Simulation summary

[rev-vdW-DF2] formation of COOH* and H* from HCOOH* on the Mo(110) slab with Cp preadsorbed at a surface density of 2.3 nm⁻², 1.75 nm² cell (remark: this method missed its lab check on clean surfaces' barriers; the clean surface's cell may differ in width): transition-state energy relative to that on the clean surface, both referenced to the gas phase = -0.05 eV
[RPBE//rev-vdW-DF2] splitting of surface-bound Si3H8 into adsorbed SiH3SiHSiH3 and one hydrogen adatom on the silicon-terminated (112) face of tetragonal MoSi2 precovered with 12.1 oxygen atoms per square nanometer, 1.24 nm² cell (remark: the layer has a lower arrangement that the search missed; the surface itself rearranges; may include a further rebuilding of the surface; it binds differently on the clean surface): transition-state energy relative to that on the clean surface, both referenced to the gas phase = 0.72 eV
[optB88-vdW//rev-vdW-DF2] reaction Ru(C2H5)Cp(CO)2* → Ru(C2H5)Cp(CO)* + CO* on Ru(0001) precovered with 5.0 C2H5 per nm², 1.59 nm² cell (remark: the same calculation in rev-vdW-DF2 missed its lab check on clean surfaces' barriers; the layer rearranges into a higher form than its reference, and a lower one may exist; the search may have missed a lower arrangement of the layer; it binds differently on the clean surface): transition-state energy relative to that on the clean surface, both referenced to the gas phase = 1.94 eV
[optB88-vdW//rev-vdW-DF2] surface reaction SiH3N(CH3)2(ads) → SiH2N(CH3)2(ads) + H(ads) on Ni/Si-terminated NiSi(111) initially covered with CH2CHCH2 at 1.7 per nm², 1.16 nm² cell (remark: the same calculation in rev-vdW-DF2 missed its lab check on clean surfaces' barriers; it binds differently on the clean surface; the clean surface's value is doubtful): transition-state energy relative to that on the clean surface, both referenced to the gas phase = 0.31 eV
[optB88-vdW//rev-vdW-DF2] reaction HCl* → Cl* + H* on Co/Si-terminated CoSi(100) precovered with 8.5 Cl per nm², 1.17 nm² cell (remark: the same calculation in rev-vdW-DF2 missed its lab check on clean surfaces' barriers; the surface itself rearranges; it binds differently on the clean surface): transition-state energy relative to that on the clean surface, both referenced to the gas phase = 0.98 eV
[RPBE//rev-vdW-DF2] reaction Ru(tmm)(CO)3* → Ru(CH2C(CH)CH2)(CO)3* + H* on Al-terminated RuAl(100) precovered with 1.9 tmm per nm², 1.61 nm² cell, tmm: trimethylenemethane: transition-state energy relative to that on the clean surface, both referenced to the gas phase = 0.26 eV
[r2SCAN+rVV10//rev-vdW-DF2] the reaction RhCp(CO)2* → Rh(CO)2* + (Cp)* on Rh(111) precovered with 5.1 H per nm², 1.57 nm² cell (remark: the same calculation in rev-vdW-DF2 missed its lab check on clean surfaces' barriers; only an estimate, as no saddle converged; the slab's lower magnetic state isn't used; DFT didn't follow the whole path; the clean surface's value is doubtful; it binds differently on the clean surface): transition-state energy relative to that on the clean surface, both referenced to the gas phase = 0.09 eV
[r2SCAN+rVV10//rev-vdW-DF2] surface reaction SiH2I2(a) → SiHI2(a) + H(a) on the Si termination of CoSi2(111) in the presence of 16.1 preadsorbed Si atoms per nm², 1.12 nm² cell (remark: the same calculation in rev-vdW-DF2 missed its lab check on clean surfaces' barriers; the clean surface's value is doubtful; it binds differently on the clean surface): transition-state energy relative to that on the clean surface, both referenced to the gas phase = 0.20 eV
[rev-vdW-DF2] the reaction AlH3(N(CH3)3)* → AlH3* + N(CH3)3* on Al/Ni-terminated NiAl(110) precovered with 1.2 acac per nm², 1.64 nm² cell, acac: acetylacetonate (remark: this method missed its lab check on clean surfaces' barriers; only an estimate, as no saddle converged; the clean surface's cell may differ in width; the clean surface's value is doubtful): transition-state energy relative to that on the clean surface, both referenced to the gas phase = -0.06 eV
[r2SCAN+rVV10//rev-vdW-DF2] reaction Ir(MeCp)(cod)* → Ir(cyclo[C(CH2)CHCHCHCH])(cod)* + H* on Ir(111) precovered with 0.6 (MeCp) per nm², 1.61 nm² cell, cod: 1,5-cyclooctadiene (remark: the same calculation in rev-vdW-DF2 missed its lab check on clean surfaces' barriers; it binds differently on the clean surface): transition-state energy relative to that on the clean surface, both referenced to the gas phase = 0.29 eV
[r2SCAN+rVV10//rev-vdW-DF2] bond scission in Si3H8* yielding SiH3SiHSiH3* + H* on TiSi2(111) (Strukturbericht C54, Si-terminated, 8.8 preadsorbed Si* per nm²), 1.36 nm² cell (remark: the same calculation in rev-vdW-DF2 missed its lab check on clean surfaces' barriers; the clean surface was searched harder than the layer; it binds differently on the clean surface; the clean surface's value is doubtful): transition-state energy relative to that on the clean surface, both referenced to the gas phase = 1.10 eV